Calculated properties

Crystal, Space group, System, Method, Remark, Result
In2Te, C2/m, -3% biaxial strain in the (001) plane, r²SCAN, -, V/N 30.2 Å³ per atom
Y₆Al₂N, "Fm3̄m, No. 225", -, PBEsol, doubtful: two programs disagree under PBEsol, λep 0.387
Sr₂AuN, "R3m, No. 160", -, PET-MAD-S 1.6 (machine-learned potential), -, bulk modulus 52 GPa
GaAl₂N₂Sb, "Cm, No. 8", -, PET-MAD-S 1.6 (machine-learned potential), -, E_f -0.55 eV atom⁻¹
KNaMg2Si4O10F2, C2/m, "-4.5% uniaxial strain along [100], other dimensions held", r²SCAN, -, avg. NN distance rNN 1.771 angstrom; min. Si–1NN distance 1.582 angstrom; longest center-to-vertex distance in the Si coordination polyhedron 1.637 angstrom
AcCuSeO₆, "P312, No. 149", -, SevenNet-l3i5+D3(BJ) (machine-learned potential), -, V/N 12.7 Å³ per atom
CaAgBi, "P6₃mc, No. 186", -, PET-OMat-S (machine-learned potential), -, lowest zone-center optical phonon frequency (negative if imaginary) 52.00 1/cm
VMnIrNi, Pmmm, -, optB88-vdW, doubtful, electronic density of states near the Fermi level (within about 0.2 eV) 0.955 states/eV per atom; mean Fermi velocity ⟨vF⟩ 2.948 10⁵ m/s; spin polarization ratio near the Fermi energy -0.22 %; largest atomic spin magnetic moment 2.383 μB